{"formula": "Fd-3m MgAl2O4(100) on Fm-3m Rh(100)", "xc": "r2SCAN+rVV10", "remark": "this method missed its lab check", "high-frequency relative permittivity ε_∞ of the film normal to the interface": 2.94}
{"formula": "Pm-3m ErMg(100) on Pm-3n W(100)", "xc": "r2SCAN+rVV10", "W_sep [J/m2]": 3.76, "shortest interfacial contact distance [Å]": 2.83, "V_CPD [eV]": -2.03}
{"formula": "Pt3Sn(111) coating on B-type pentoxide-structured tantalum pentoxide (100)", "xc": "r2SCAN+rVV10", "remark": "this method failed a lab check: a work of adhesion's change between two substrates", "W_sep [J/m2]": 1.00, "work of adhesion (capped at twice the metal surface energy) [J/m2]": 1.00, "contact angle θ [degrees]": 114}
{"formula": "largely disordered CaMg/a-HfO2", "xc": "r2SCAN", "remark": "a learned potential made the glass", "metal work function after separation from the dielectric [eV]": 2.962, "work per unit area to separate the interface without relaxation [J/m2]": 2.558}
{"formula": "yttrium oxide (110) (Ia-3)/indium monoselenide (0001) (R3m)", "xc": "r2SCAN+rVV10 with HSE06 band edges", "valence band discontinuity ΔE_v (positive if higher in Y2O3) [eV]": -0.63, "conduction band discontinuity ΔE_c (positive if higher in Y2O3) [eV]": 3.92}
{"formula": "Ti5Ge3 in contact with aluminum phosphide (001)", "xc": "r2SCAN with HSE06 band edges", "remark": "this method failed a lab check: a barrier's change between two contacts on one III–V crystal; this method failed a lab check: a barrier's change between two nitrides or other such compounds on Si or Ge", "n-type barrier height [eV]": 0.66, "p-type barrier height [eV]": 1.59}
{"formula": "cobalt(111) (Fm-3m) on a lanthanum oxide (0001) (P-3m1) substrate", "xc": "r2SCAN+rVV10", "shortest interfacial contact distance [Å]": 2.16, "interfacial dipole [eV]": 2.12}
{"formula": "Pnma PbBr2(001) on R-3m RbLaO2(10-14)", "xc": "r2SCAN+rVV10", "W_sep [J/m2]": 0.63, "shortest interfacial contact distance [Å]": 2.22, "interfacial dipole [eV]": 1.95}
{"formula": "Fm-3m Rh(111) on Cm B4C(010)", "xc": "r2SCAN+rVV10", "remark": "this method failed a lab check: work of separation", "W_sep [J/m2]": 4.45}
{"formula": "Fm-3m TiC(100) on F-43m NiMnSb(100)", "xc": "r2SCAN+rVV10", "W_sep [J/m2]": 2.76, "shortest interfacial contact distance [Å]": 1.86, "V_CPD [eV]": 0.72}
{"formula": "tantalum dioxide (110) (P42/mnm) deposited on Ag5SbS4(110) (Cmc21)", "xc": "r2SCAN+rVV10 with HSE06 band edges", "remark": "this method failed a lab check: a barrier's change between two metals on one substrate", "n-type barrier height [eV]": 0.08, "p-type barrier height [eV]": 1.40}
{"formula": "NiGa in contact with gallium nitride (10-10)", "xc": "r2SCAN", "γ_int [J/m2]": 1.44}
{"formula": "platinum silicide (100) (Pnma) on a molybdenum trioxide (100) (Pnma) substrate", "xc": "r2SCAN+rVV10", "remark": "this method failed a lab check: work of separation", "W_sep [J/m2]": 1.24}
{"formula": "lutetium titanate (110) (Fd-3m) on a silver chloride (110) (Fm-3m) substrate", "xc": "r2SCAN+rVV10", "W_sep [J/m2]": 0.78, "shortest interfacial contact distance [Å]": 2.27, "interfacial dipole [eV]": -1.80}
{"formula": "MgAu(111) (Pm-3m) on a boron nitride (0001) (P63/mmc) substrate", "xc": "r2SCAN+rVV10", "remark": "this method failed a lab check: work of separation", "W_sep [J/m2]": 0.42}
{"formula": "a-Ga0.7Hf0.3O1.65 on a gallium nitride substrate", "xc": "r2SCAN", "remark": "a learned potential made the glass", "dielectric layer mass density [g/cm^3]": 6.268, "electronic contribution to the insulator's dielectric constant": 3.545}
{"formula": "P63/mmc PtSn(10-10) on P-62m CaAgP(10-10)", "xc": "r2SCAN+rVV10", "shortest interfacial contact distance [Å]": 2.50, "interfacial dipole [eV]": 0.64}
{"formula": "MgCu2(110) (Fd-3m) on a magnesium niobate (010) (Pbcn) substrate", "xc": "r2SCAN+rVV10", "shortest interfacial contact distance [Å]": 1.89, "interfacial dipole [eV]": -0.09}
{"formula": "copper zinc silicon sulfide (110) (Pmn21) on a SnF3(100) (Fm-3m) substrate", "xc": "r2SCAN+rVV10", "W_sep [J/m2]": 0.30, "shortest interfacial contact distance [Å]": 2.05, "interfacial dipole [eV]": -0.10}
{"formula": "indium disilicate (110) (C2/m) on a calcium peroxide (001) (I4/mmm) substrate", "xc": "r2SCAN+rVV10", "W_sep [J/m2]": 0.96, "shortest interfacial contact distance [Å]": 2.11, "interfacial dipole [eV]": 0.88}
{"formula": "Rh on AlSb(001)", "xc": "r2SCAN", "γ_int [J/m2]": -1.78}
{"formula": "europium disilicide in contact with silicon(001), with interfacial Bi", "xc": "r2SCAN with HSE06 band edges", "remark": "this method failed its lab check", "n-type barrier height [eV]": 0.43, "p-type barrier height [eV]": 0.69}
{"formula": "Pnma K2SO4(001) on I-42d CaGeN2(100)", "xc": "r2SCAN+rVV10 with HSE06 band edges", "valence band discontinuity ΔE_v (positive if higher in K2SO4) [eV]": -2.53, "conduction band discontinuity ΔE_c (positive if higher in K2SO4) [eV]": 1.05}
{"formula": "Mo(110) on SiO2(100) (rutile structure)", "xc": "r2SCAN+rVV10 with HSE06 band edges", "n-type barrier height [eV]": 3.28, "experiment": "Mo on SiO2 (amorphous): Schottky barrier for electrons 3.4 eV (film, 300 K, photoelectric threshold, metal into oxide, internal photoemission)"}